Calculated properties

- orthorhombic GeO (Imm2), nanosheet, layer count 4: DFT (LDA) electron affinity (EA) 3.5 eV
- trigonal MgPt2Si2Y (11-20) surface (P-3m1), thickness t = 6.3 Å: v2-sregTM work function Φ 4.3 eV
- monoclinic Ge5Si2Sn5 (Cm), neutral antisite silicon on the germanium sublattice (next to 2 Ge and 2 Sn), 36-site supercell, all Δμ = 0 relative to the elemental phases: SevenNet-l3i5 (machine-learned potential) E_f 0.2 eV
- monoclinic Au5Ta (110) surface (C2/m), thickness t = 11.1 Å: SCAN+rVV10 (remark: doubtful: it includes the strain energy of another functional's geometry) γ_surf 1.6 J m-2
- monoclinic BTe4Zr4 (C2/m): DFT-PBEsol unit-cell edge length a 13.39 Å, b 3.746 Å, c-axis length 9.826 Å, ρ_calc 7.002 g/cm3, mean nearest-neighbor separation 2.607 Å, angle between the a and c axes of the conventional cell 121.5 °
- monoclinic Ge3Pd3RuSi (Pm): DFT-HSE06 D(E) averaged from about 0.4 eV below to about 0.4 eV above E_F 0.218 states/eV per atom
- tetragonal Ca2CoNPt (P4/mmm), neutral vacant cobalt site, supercell of 30 atoms: DFT-PBEsol (remark: doubtful) D(E) averaged from about 0.4 eV below to about 0.4 eV above E_F 0.418 states/eV per atom, near-E_F spin polarization -2.62 %, net spin magnetic moment per cell 1.865 μB, largest on-site spin moment 1.007 μB
- orthorhombic CuNi4Rh3 (Cmmm): DFT-PBEsol avg. distance from Cu to its 12 NNs 2.546 Å